Calculated properties

formula; space group; theory; remark; excess enthalpy over a mechanical mixture of I4̄ Zn₅SSe₄ and I4̄ Mg₅SSe₄ [meV atom⁻¹]
Mg₄ZnSSe₄; P1; DFT-HSE06; doubtful: it includes the strain energy of another functional's geometry; 6.376
Mg₂Zn₃SSe₄; P1; DFT (LDA); -; 12.81